Calculated properties

DFT-PBEsol run on TiIrSi (Pnma), r2SCAN structure, axes b < a < c finished: G/A (ballistic) across (001) = 0.462 ×10¹⁵ S/m², G/A (ballistic) across (100) = 0.381 ×10¹⁵ S/m², G/A (ballistic) across (010) = 0.440 ×10¹⁵ S/m², G/A (ballistic) across (110) = 0.403 ×10¹⁵ S/m², G/A (ballistic) across (101) = 0.439 ×10¹⁵ S/m², G/A (ballistic) across (011) = 0.449 ×10¹⁵ S/m²
LAK run on D019 Mg3Cd, crystal structure from r2SCAN finished: G/A (ballistic) across (0001) = 0.469 ×10¹⁵ S/m², G/A (ballistic) across (10-10) = 0.514 ×10¹⁵ S/m², G/A (ballistic) across (11-20) = 0.530 ×10¹⁵ S/m², G/A (ballistic) across (10-11) = 0.519 ×10¹⁵ S/m²
DFT-HSE06 run on ZrNiSb (#62), r²SCAN geometry, b < a < c setting finished: G/A (ballistic) across (111) = 0.327 ×10¹⁵ S/m²
DFT-r2SCAN run on orthorhombic RhSi, r²SCAN geometry, b < a < c setting finished: G/A (ballistic) across (111) = 0.325 ×10¹⁵ S/m²
DFT-PBEsol run on PdAl (#198) (remark: not checked against measurements) finished: G/A (ballistic) across (001) = 0.400 ×10¹⁵ S/m², G/A (ballistic) across (110) = 0.389 ×10¹⁵ S/m², G/A (ballistic) across (111) = 0.402 ×10¹⁵ S/m², direction-averaged specific Sharvin conductance = 0.398 ×10¹⁵ S/m²
LAK run on LuCoGa5 (#123), crystal structure from r2SCAN finished: G/A (ballistic) across (001) = 0.301 ×10¹⁵ S/m², G/A (ballistic) across (100) = 0.474 ×10¹⁵ S/m², G/A (ballistic) across (110) = 0.508 ×10¹⁵ S/m², G/A (ballistic) across (101) = 0.445 ×10¹⁵ S/m², G/A (ballistic) across (111) = 0.480 ×10¹⁵ S/m²
DFT-HSE06 run on HfAg (P4/nmm), r2SCAN structure finished: G/A (ballistic) across (001) = 0.367 ×10¹⁵ S/m², G/A (ballistic) across (100) = 0.564 ×10¹⁵ S/m², G/A (ballistic) across (110) = 0.542 ×10¹⁵ S/m², G/A (ballistic) across (101) = 0.536 ×10¹⁵ S/m², G/A (ballistic) across (111) = 0.529 ×10¹⁵ S/m²
r2SCAN + SOC run on NiZnSb (#216) (remark: not checked against measurements) finished: G/A (ballistic) across (001) = 0.739 ×10¹⁵ S/m², G/A (ballistic) across (110) = 0.730 ×10¹⁵ S/m², G/A (ballistic) across (111) = 0.775 ×10¹⁵ S/m², direction-averaged specific Sharvin conductance = 0.749 ×10¹⁵ S/m²
DFT-r2SCAN run on PdBe5 (#216), crystal structure from r2SCAN finished: G/A (ballistic) across (001) = 0.314 ×10¹⁵ S/m², G/A (ballistic) across (110) = 0.304 ×10¹⁵ S/m², G/A (ballistic) across (111) = 0.303 ×10¹⁵ S/m²
LAK run on Li2CuSn2 (#141), crystal structure from r2SCAN finished: G/A (ballistic) across (001) = 0.392 ×10¹⁵ S/m², G/A (ballistic) across (100) = 0.460 ×10¹⁵ S/m², G/A (ballistic) across (110) = 0.463 ×10¹⁵ S/m², G/A (ballistic) across (101) = 0.461 ×10¹⁵ S/m², G/A (ballistic) across (111) = 0.463 ×10¹⁵ S/m²
DFT-HSE06 run on L21 Pd2ZrAl (remark: not checked against measurements; the lattice has imaginary phonons at 295 K in one or more functionals) finished: G/A (ballistic) across (001) = 0.590 ×10¹⁵ S/m², G/A (ballistic) across (110) = 0.653 ×10¹⁵ S/m², G/A (ballistic) across (111) = 0.698 ×10¹⁵ S/m², direction-averaged specific Sharvin conductance = 0.654 ×10¹⁵ S/m²
LAK run on Li2CdPb (#225), crystal structure from r2SCAN finished: G/A (ballistic) across (001) = 0.567 ×10¹⁵ S/m², G/A (ballistic) across (110) = 0.622 ×10¹⁵ S/m², G/A (ballistic) across (111) = 0.629 ×10¹⁵ S/m²